- metallic rhodium (Rh) (Fm-3m), free-standing [110] NW (diameter 0.44 nm), 3 atoms per unit cell, T = 300 K, transport along the wire axis: PBEsol on rescaled r2SCAN geometries (remark: not checked against measurements; the relaxation wasn't fully converged) Sharvin conductance 4.67 G₀, ballistic conductance per unit area 2.39 ×10¹⁵ S/m², ballistic conductance per area normalized to the bulk value 1.03, electrical conductivity normalized to the bulk value for the same constant relaxation time 0.677, percentage of ballistic conductance carried by majority-spin electrons 46 %
- Al1 Ir1 (Pm-3m), free-standing [100] NW (diameter 1.17 nm), wire stoichiometry Al12Ir12, 24 atoms in the 1D unit cell, temperature 300 K, axial current flow: PBEsol + non-self-consistent spin-orbit coupling on rescaled r2SCAN geometries (remark: not checked against measurements) ballistic conductance for a Fermi level shift of -0.2 eV 12.0 G₀, ballistic conductance for a Fermi level shift of -0.1 eV 12.1 G₀, ballistic conductance for a Fermi level shift of +0.1 eV 11.9 G₀, ballistic conductance for a Fermi level shift of +0.2 eV 11.6 G₀
- rhodium silicide (RhSi) (P2_13), free-standing [111] NW (diameter 1.04 nm), wire stoichiometry Rh27Si27, 54 atoms in the 1D unit cell, temperature 300 K, axial current flow: r2SCAN meta-GGA (remark: not checked against measurements; partly reconstructed from the ideal cut) Sharvin conductance 0.900 G₀, ballistic conductance per unit area 0.0815 ×10¹⁵ S/m², ballistic conductance per area normalized to the bulk value 0.816, electrical conductivity normalized to the bulk value for the same constant relaxation time 0.147
- rhodium aluminide (RhAl) (Pm-3m), free-standing [111] NW (diameter 0.57 nm), wire stoichiometry Al5Rh5, 10 atoms in the 1D unit cell, temperature 300 K, axial current flow: RPBE on rescaled r2SCAN geometries (remark: not checked against measurements; gapped, so only thermal carriers conduct and the value is very unsure) Sharvin conductance 1.07 G₀, ballistic conductance per unit area 0.316 ×10¹⁵ S/m², ballistic conductance per area normalized to the bulk value 0.741, electrical conductivity normalized to the bulk value for the same constant relaxation time 0.260
- ruthenium aluminide (RuAl) (Pm-3m), free-standing [110] NW (diameter 1.52 nm), wire stoichiometry Al29Ru29, 58 atoms in the 1D unit cell, temperature 300 K, axial current flow: r2SCAN meta-GGA (remark: not checked against measurements; magnetic here, unlike the bulk, perhaps spuriously; functionals differ widely on its moments; the k-mesh may miscount a channel) ballistic conductance for a Fermi level shift of -0.2 eV 12.6 G₀, ballistic conductance for a Fermi level shift of -0.1 eV 13.9 G₀, ballistic conductance for a Fermi level shift of +0.1 eV 12.4 G₀, ballistic conductance for a Fermi level shift of +0.2 eV 11.2 G₀
- scandium trialuminide (Al3Sc) (Pm-3m), free-standing [110] NW (diameter 1.16 nm), wire stoichiometry Al27Sc9, 36 atoms in the 1D unit cell, temperature 300 K, axial current flow: PBEsol on rescaled r2SCAN geometries (remark: not checked against measurements) ballistic conductance for a Fermi level shift of -0.2 eV 6.07 G₀, ballistic conductance for a Fermi level shift of -0.1 eV 5.47 G₀, ballistic conductance for a Fermi level shift of +0.1 eV 4.63 G₀, ballistic conductance for a Fermi level shift of +0.2 eV 3.82 G₀
- tungsten (W) (Im-3m), free-standing [111] NW (diameter 1.65 nm), 37 atoms per unit cell, T = 300 K, transport along the wire axis: PBEsol on rescaled r2SCAN geometries (remark: not checked against measurements) Sharvin conductance 29.4 G₀, ballistic conductance per unit area 1.07 ×10¹⁵ S/m², ballistic conductance per area normalized to the bulk value 1.12, electrical conductivity normalized to the bulk value for the same constant relaxation time 0.766
- titanium mononitride (TiN) (Fm-3m), free-standing [110] NW (diameter 1.21 nm), wire stoichiometry Ti18N18, 36 atoms in the 1D unit cell, temperature 300 K, axial current flow: RPBE on rescaled r2SCAN geometries (remark: not checked against measurements; very sensitive to the Fermi level) Sharvin conductance 3.37 G₀, ballistic conductance per unit area 0.224 ×10¹⁵ S/m², ballistic conductance per area normalized to the bulk value 0.183, electrical conductivity normalized to the bulk value for the same constant relaxation time 0.0752, max(Gup, G_down)/G_total in the ballistic limit 50 %
- TiSi2 (Fddd), free-standing 1.32 nm diameter [010] nanowire, with a the shortest axis and c the longest, 81 atoms per repeat, as Ti27Si54, 300 K, current along the wire: PBEsol on rescaled r2SCAN geometries (remark: not checked against measurements; partly reconstructed from the ideal cut; the k-mesh may miscount a channel) Sharvin conductance 5.54 G₀, ballistic conductance per unit area 0.315 ×10¹⁵ S/m², ballistic conductance per area normalized to the bulk value 0.527, electrical conductivity normalized to the bulk value for the same constant relaxation time 0.170
- tungsten disilicide (WSi2) (I4/mmm), free-standing [100] NW (diameter 1.65 nm), wire stoichiometry W17Si34, 51 atoms in the 1D unit cell, temperature 300 K, axial current flow: r2SCAN meta-GGA (remark: not checked against measurements; magnetic here, unlike the bulk, perhaps spuriously; functionals differ widely on its moments; the k-mesh may miscount a channel) Sharvin conductance 8.48 G₀, ballistic conductance per unit area 0.308 ×10¹⁵ S/m², ballistic conductance per area normalized to the bulk value 2.39, electrical conductivity normalized to the bulk value for the same constant relaxation time 0.837, percentage of ballistic conductance carried by majority-spin electrons 44 %
- Al1 Pt1 (P2_13), free-standing [100] NW (diameter 1.58 nm), wire stoichiometry Al33Pt33, 66 atoms in the 1D unit cell, temperature 300 K, axial current flow: RPBE on rescaled r2SCAN geometries (remark: not checked against measurements; the k-mesh may miscount a channel) Sharvin conductance 5.02 G₀, ballistic conductance per unit area 0.193 ×10¹⁵ S/m², ballistic conductance per area normalized to the bulk value 0.833, electrical conductivity normalized to the bulk value for the same constant relaxation time 0.490